Calculations on Y2ZrGa2 [P4/mbm] with DFT-r2SCAN yield an enthalpy of formation of -0.6 eV per atom.

Calculations on Pd5Pt3 [R-3m] with DFT-r2SCAN yield an enthalpy of formation of 0.0 eV per atom.

With r2SCAN+U, we obtain for V3O5F [P2_1] an enthalpy of formation of -2.6 eV per atom.

Calculations on K2SeBr6 [P4/mnc] with r2SCAN+rVV10 yield an enthalpy of formation of -1.0 eV per atom.

Calculations on NbV2Al [Fm-3m] with DFT-r2SCAN yield an enthalpy of formation of -0.3 eV per atom.

Calculations on HfTi5In2 [I4/mmm] with DFT-r2SCAN yield an enthalpy of formation of -0.1 eV per atom.

Calculations on Y3NiAl [Pnma] with DFT-r2SCAN yield an enthalpy of formation of -0.3 eV per atom.

With r2SCAN+rVV10, we obtain for C10H14N2O8P2Zn2 [P21/c] an enthalpy of formation of -0.7 eV per atom.

With DFT-r2SCAN, we obtain for La12InGe5 [Immm] an enthalpy of formation of -0.7 eV per atom.

With r2SCAN+rVV10, we obtain for BaLaAuTe3 [Pnma] an enthalpy of formation of -1.5 eV per atom.

Calculations on K3Zn2CoF9 [P-3m1] with r2SCAN+U yield an enthalpy of formation of -2.8 eV per atom.

With r2SCAN+rVV10, we obtain for La4SbAs2P [P2/m] an enthalpy of formation of -1.7 eV per atom.

Calculations on LaYCo2 [Pmc2_1] with DFT-r2SCAN yield an enthalpy of formation of 0.0 eV per atom.

Calculations on LaMgCoGe2 [I-4m2] with DFT-r2SCAN yield an enthalpy of formation of -0.5 eV per atom.

Calculations on LaYSb [I4/mmm] with r2SCAN+rVV10 yield an enthalpy of formation of -1.0 eV per atom.

Calculations on Zr2Fe2GeSiC [Cm] with DFT-r2SCAN yield an enthalpy of formation of -0.6 eV per atom.